Task: estimate the DFT (PBEsol) result for the point defect Au$_\text{Al}$ in wurtzite aluminum nitride [P6$_3$mc] (neutral, 2 unpaired electrons) (remark: its small supercell probably lowers the symmetry; rough, as its electronic state depends on the k-points; sensitive to a small gap between the defect's levels).
Answer: Au self-force constant along the softest principal axis 6.8 eV/Å², on-site IFC of Au (intermediate axis) 10.3 eV/Å² and largest eigenvalue of the on-site force-constant matrix of Au 10.9 eV/Å²